Computed values

H₂O(ads) → OH(ads) + H(ads) on Mo(110) at a Br precoverage of 6.2 nm⁻², simulation cell of 1.12 nm² in the surface plane by r2SCAN+rVV10//rev-vdW-DF2 (remark: the same calculation in rev-vdW-DF2 missed its lab check on clean surfaces' barriers) -> activation barrier from the adsorbed reactant 0.61 eV, reverse activation barrier from the separately adsorbed products 1.89 eV, energy of the transition state less that on the clean surface, both relative to the gas 0.25 eV